1. MoSi2 (I4/mmm), C11b structure, in shear on (110) along [1-11], other stresses relaxed: r2SCAN interatomic distance of the Si-Si neighbours stretched most by the load at 17.5% strain in shear 2.876 angstrom, interatomic distance of the Si-Si neighbours stretched most by the load at 21% strain in shear 2.929 angstrom, interatomic distance of the Si-Si neighbours stretched most by the load at 24.5% strain in shear 2.980 angstrom, interatomic distance of the Si-Si neighbours stretched most by the load at 28% strain in shear 3.030 angstrom, interatomic distance of the Si-Si neighbours stretched most by the load at 31.5% strain in shear 3.072 angstrom
2. WSi2 (I4/mmm), C11b structure, in biaxial tension in (110), equal strains in the plane, free along its normal: r2SCAN (remark: past the first instability in r2SCAN) Si–Si bond length (most elongated bond, biaxial strain ε = 10%) 2.934 angstrom, Si–Si bond length (most elongated bond, biaxial strain ε = 12%) 2.999 angstrom, Si–Si bond length (most elongated bond, biaxial strain ε = 14%) 3.069 angstrom, Si–Si bond length (most elongated bond, biaxial strain ε = 16%) 3.139 angstrom, Si–Si bond length (most elongated bond, biaxial strain ε = 18%) 3.216 angstrom
3. Si (elemental silicon) (Fd$\bar{3}$m, #227), ordered alloy formed by replacing 1 out of every 8 Si atoms with As, neutral Si7As cell of symmetry P-43m, in shear on (111) along [11-2], other stresses relaxed: r2SCAN interatomic distance of the Si-Si neighbours stretched most by the load at 38.5% strain in shear 2.436 angstrom, interatomic distance of the Si-Si neighbours stretched most by the load at 42% strain in shear 2.449 angstrom, interatomic distance of the Si-Si neighbours stretched most by the load at 45.5% strain in shear 2.456 angstrom, interatomic distance of the Si-Si neighbours stretched most by the load at 49% strain in shear 2.463 angstrom, interatomic distance of the Si-Si neighbours stretched most by the load at 52.5% strain in shear 2.520 angstrom
4. CoSi$_2$ (cobalt disilicide) (Fm$\bar{3}$m, #225), fluorite-type structure, under a constant hydrostatic pressure of 4 GPa, in tension along [111], other stresses relaxed, stress and strain counted from the hydrostatic state: r2SCAN (remark: the structure may change to another form before the highest stress; past the first instability in r2SCAN) interatomic distance for the most elongated Si–Si neighbor pair under 25% tensile strain 3.108 angstrom, interatomic distance for the most elongated Si–Si neighbor pair under 27.5% tensile strain 3.149 angstrom, interatomic distance for the most elongated Si–Si neighbor pair under 30% tensile strain 3.192 angstrom, interatomic distance for the most elongated Si–Si neighbor pair under 32.5% tensile strain 3.237 angstrom, interatomic distance for the most elongated Si–Si neighbor pair under 35% tensile strain 3.280 angstrom, interatomic distance for the most elongated Si–Si neighbor pair under 37.5% tensile strain 3.310 angstrom
5. TiSi$_2$ (titanium disilicide) (Fddd, #70), C54 structure, axes b < a < c, in shear on (001) along [110], other stresses relaxed: r2SCAN interatomic distance of the Si-Si neighbours stretched most by the load at 17.5% strain in shear 2.738 angstrom, interatomic distance of the Si-Si neighbours stretched most by the load at 21% strain in shear 2.835 angstrom, interatomic distance of the Si-Si neighbours stretched most by the load at 23.6% strain in shear 2.915 angstrom, interatomic distance of the Si-Si neighbours stretched most by the load at 24.5% strain in shear 2.946 angstrom, interatomic distance of the Si-Si neighbours stretched most by the load at 25.4% strain in shear 2.974 angstrom, interatomic distance of the Si-Si neighbours stretched most by the load at 26.2% strain in shear 3.004 angstrom